Computed values

tetragonal yttrium oxide chloride | r2SCAN meta-GGA | D_calc 4.59 g/cm3 | signed distance to the hull of all other phases (positive above) 17 meV per atom | cohesive energy 6.18 eV/atom
BaCuN in Cmcm, no. 63 | r2SCAN+rVV10 | magnetic moment per atom 0.00 μB/atom
Li2Al2Si3O10 in P-1, no. 2 | r2SCAN meta-GGA | D_calc 3.22 g/cm3 | signed distance to the hull of all other phases (positive above) 23 meV per atom | cohesive energy 6.12 eV/atom; vs lab value: Li2Al2Si3O10 (high-quartz solid solution, P6222): density = 2.39 g/cm³ (single crystal)
ThRu2SiP in P4/mmm, no. 123 | r2SCAN meta-GGA | magnetic moment per atom 0.00 μB/atom
silicon containing 10^20.3 gallium atoms per cm³ and grown at 1200 °C | VASP (PBEsol with hybrid band edges) (remark: in holes, at the solubility limit) | doping limit in cm⁻³ (log10) 20.04
CaCuOCl in Cmcm, no. 63 | HSE06 hybrid DFT | theoretical direct gap E_g^dir 3.67 eV
K2VO2(PO4) in P21212, no. 18 | r2SCAN meta-GGA | D_calc 2.72 g/cm3 | signed distance to the hull of all other phases (positive above) 18 meV per atom | cohesive energy 5.18 eV/atom
DyPtAs in P63/mmc, (0001) surface | RPBE | adsorption energy of intact N2 (RPBE) -0.61 eV